First-principles data

Na₂ZnSe₂ [Ibam, #72] by r2SCAN shifted to the HSE06 gap -> threshold energy for direct absorption of 1 per micrometer 2.93 eV, calculated excess of the optical onset over the energy gap 0.05 eV, threshold energy for direct absorption of 10 per micrometer 3.89 eV, 589 nm absorption coefficient due to k-conserving transitions 0.00 per μm, η_max of an ideal 0.5 μm thick solar cell (direct transitions only) 5.4 %
CoHC₅O₄ [C2/m, #12] by r2SCAN shifted to the HSE06 gap -> threshold energy for direct absorption of 1 per micrometer 2.97 eV, calculated excess of the optical onset over the energy gap 0.05 eV, threshold energy for direct absorption of 10 per micrometer 3.51 eV, 589 nm absorption coefficient due to k-conserving transitions 0.00 per μm, η_max of an ideal 0.5 μm thick solar cell (direct transitions only) 4.8 %
AgScF₄ [P2₁/c, #14] by r2SCAN shifted to the HSE06 gap -> threshold energy for direct absorption of 1 per micrometer 5.22 eV, calculated excess of the optical onset over the energy gap 0.97 eV, threshold energy for direct absorption of 10 per micrometer 5.94 eV, 589 nm absorption coefficient due to k-conserving transitions 0.00 per μm, η_max of an ideal 0.5 μm thick solar cell (direct transitions only) 0.0 %
C₁₄H₁₄CoO₇ [C2/c, #15] by r2SCAN+rVV10 shifted to the HSE06 gap -> threshold energy for direct absorption of 1 per micrometer 3.98 eV, calculated excess of the optical onset over the energy gap 0.34 eV, threshold energy for direct absorption of 10 per micrometer 5.06 eV, 589 nm absorption coefficient due to k-conserving transitions 0.00 per μm, η_max of an ideal 0.5 μm thick solar cell (direct transitions only) 0.2 %